First-principles data

At the PET-OMAD-S (machine-learned potential) level, Zn2CdHgS3Se [Pm] (+1.2% biaxial strain in the (001) plane) shows an energy relative to the unstrained cell of 1.976 meV/atom and a mean in-plane stress, positive in tension of 1.154 GPa.
At the r2SCAN level, rock-salt ZnO [Fm-3m] (+1.8% shear strain between [110] and [001]) shows an energy relative to the unstrained cell of 0.900 meV/atom and a shear stress of 1.633 GPa.
At the PET-OMat-S (machine-learned potential) level, CsKNaSb [P-3m1] (-4.5% uniaxial strain along [11-20], other dimensions held) shows an energy relative to the unstrained cell of 7.432 meV/atom and a uniaxial stress, positive in tension of -1.298 GPa.
At the PBEsol level, ordered In₀.₂₅Ga₀.₇₅As [No. 25] (+0.5% equibiaxial strain in (010)) shows an energy relative to the unstrained cell of 0.506 meV/atom and a mean in-plane stress, positive in tension of 0.665 GPa.
According to PBEsol, At2 Cs1 Fr1 [No. 123] ((001) plane strained biaxially by +1.6%, remaining dimensions unchanged) has an energy relative to the unstrained cell of 2.216 meV/atom and a mean in-plane stress, positive in tension of 0.426 GPa.
According to r2SCAN+D3(BJ), ZrSe2Br2 [C2/m] (-2.4% biaxial strain in the (001) plane) has an energy relative to the unstrained cell of 9.572 meV/atom and a mean in-plane stress, positive in tension of -2.406 GPa.
At the PBEsol level, tetragonal silicon disulfide (+1.5% uniaxial deformation along [110]) shows an energy relative to the unstrained cell of 0.384 meV/atom and a uniaxial stress, positive in tension of 0.385 GPa.
At the PET-OMat-S (machine-learned potential) level, Cd1 Pb1 Se4 Sn2 [No. 12] (-1.5% equibiaxial strain in (010)) shows an energy relative to the unstrained cell of 2.736 meV/atom and a mean in-plane stress, positive in tension of -1.080 GPa.